Computed values

compound  case  theory  remark  Zn 1s binding energy shift in the initial-state approximation, relative to the Zn mean in the pristine film [eV]  initial-state ΔBE(Zn 1s) vs. the same atom without the defect [eV]
amorphous InGaZnO4 of low density (5.53 g/cm³)  Zn atom (bonded to 4 O; 2.43 Å from the defect) at interstitial H (charge +1; as a hydroxyl; nearest metals Zn at 2.4 Å, Ga at 2.5 Å, Ga at 2.5 Å, In at 2.6 Å and In at 3.0 Å)  r2SCAN  not checked against measurements; a learned potential made the glass; without the cell's charged background, about 0.2 eV higher per unit of positive charge; with the core hole its sign may differ  0.27  0.23